{"formula": "Si2CGe", "sg": "P3m1", "case": "(11-20) surface, 5.2 Å film", "xc": "PBE", "work function [eV]": 4.93}
{"formula": "TaWMo", "sg": "Fmm2", "case": "(100) face, 7.9 Å thin film", "xc": "PBE", "work function [eV]": 4.06}
{"formula": "BiSb3SeTe5", "case": "P(Te) (site 1 of 5) in a sheet, 20% P-doped", "xc": "r²SCAN+D4", "remark": "doubtful", "work function [eV]": 5.18}
{"formula": "CrTiHfN3", "sg": "Imm2", "case": "(010) face, 6.5 Å thin film", "xc": "PBEsol", "work function [eV]": 3.06}